First-principles data

Compound; Space group; Functional; Remark; Result
Zr4Co2In5; P2/m; DFT (PBEsol); -; magnetic moment per atom 0.00 μB per atom
Ba2Zn3; Immm; r2SCAN+rVV10; -; magnetic moment per atom 0.00 μB per atom
LiCa3Co16O32; P1; r2SCAN+U; the magnetic order is undecided; magnetic moment per atom 0.02 μB per atom
HgP2; P4_32_12; r2SCAN meta-GGA; -; "modulus of rigidity 33 GPa; modulus of elasticity 85 GPa"
CsAuGeSe3; C2/m; HSEsol; -; enthalpy of formation -0.65 eV per atom
Pb2Ti3O8; C2/m; HSE06 hybrid DFT; -; calculated bandgap energy 3.15 eV
LaZnSbO; P4/nmm; r2SCAN meta-GGA; -; enthalpy of formation -1.95 eV per atom
RuB; P-6m2; DFT (PBEsol); -; "ρ 9.37 g/cm³; signed distance to the hull of all other phases (positive above) -54 meV atom⁻¹; density of states at the Fermi level 0.26 per eV per atom"